Simulation summary

Task: estimate the BEEF-vdW result for rhombohedral IrCo4Pt2 (No. 160).
Answer: magnetic moment 1.07 Bohr magnetons per atom

Task: estimate the PBEsol result for monoclinic Ba2PbTeO6 (No. 12).
Answer: formation enthalpy -1.93 eV/atom

Q: What does r2SCAN give for cubic V6CrGe (No. 200) (+2.4% strain along the [001] axis, no transverse cell relaxation)?
A: The average nearest-neighbor distance is 2.381 Å, the d_min(V–first shell) is 2.273 Å and the maximum distance from V to its first-shell neighbors is 2.932 Å.

Task: estimate the AM05 result for orthorhombic Mn3Al5 (No. 65) (under biaxial strain of +1.5% in the (001) plane).
Answer: magnetic moment 0.00 Bohr magnetons per atom